DFT results

clean W(110) surface, surface W atom (bonded to 10 W, and to N of the adsorbate; 0.1 Å above the adsorbate-free surface's top heavy atom; one of 2 alike) beside intact adsorbed N2, adsorbed at an areal density of 0.88/nm² / RPBE ΔSCF on r2SCAN+rVV10 geometries (remark: its lab check passed, but had no case like this) / W 4f7/2 core-electron binding energy (CEBE) from EF on a scale anchored to one measured line: 31.47 eV / EB(W 4f7/2) − EB(substrate W 4f7/2): 0.07 eV